Computed values

PbS₂Zn (space group P3m1), point defect P(S) (site 4 of 4), 1 in 16 / PET-OMat-S (machine-learned potential) (remark: doubtful: it includes the strain energy of another functional's geometry) / energy of substitution 1.1 eV
AlCCrTi (112̄0) (space group P6̄m2), 7.3 Å film / r²SCAN+rVV10 / theoretical band gap 0.0 eV
Al₃Hf₂Ru (101̄0) (space group P6₃/mmc), 9.0 Å film / DFT (r2SCAN) / work function Φ 3.8 eV
Ga₃InLa₄ (112̄0) (space group R3̄m), 5.3 Å film / DFT (r2SCAN) (remark: doubtful: the cells may differ in a second way, such as a distortion that only some of them made, so their differences needn't come from the stated change) / density of electronic states g(E) within roughly 0.2 eV on either side of the Fermi level 0.846 states/eV per atom
CuRh₃Ti₂ (101̄0) (space group P3̄m1), 11.1 Å film / DFT (r2SCAN) / E_surf 2.4 J/m²
Sb₄Te₃ (space group R3̄m), point defect Ir(Sb) (3-fold site), 1 in 16 / PBE0 / theoretical largest energy gap near the Fermi level 0.529 eV / theoretical E_LUMO − E_HOMO 0.529 eV
In₃Ti₂ (space group P4/m) / mBEEF (remark: doubtful: it includes the strain energy of another functional's geometry) / formation energy -0.2 eV per atom
InN₈Sc₅Y₂ (space group P4/mmm), neutral point defect In(Sc) (site 2 of 2), 32-atom cell, from the pure elements / PET-OMAD-S (machine-learned potential) / defect formation enthalpy ΔHf 4.6 eV